First-principles data

We ran rev-vdW-DF2 on the reaction MoF2* + H* → MoF* + HF* on Mo/N-terminated β-Mo2N(001) and found that its Mo-F distance in the transition state (breaking bond) is 3.44 Å, its F-H distance in the transition state (forming bond) is 1.14 Å, its magnitude of the transition state's imaginary frequency (rigid slab) is 574 cm-1, its net Bader charge on the adsorbate in the transition state is -0.48 e and its zero-point correction to the forward barrier is -0.07 eV.